Simulation summary

Q: What does r²SCAN give for Sc2CoGe3 [No. 8]?
A: The D(E_F) is 0.48 per eV per atom.

Task: estimate the r²SCAN result for Ca3CuAu [No. 12].
Answer: D(E_F) 0.69 per eV per atom

Q: What does r2SCAN+rVV10 give for Sr6Sb2N [No. 14]?
A: The D(E_F) is 0.46 per eV per atom.

Q: What does r²SCAN give for GaSn [No. 59]?
A: The D(E_F) is 0.41 per eV per atom.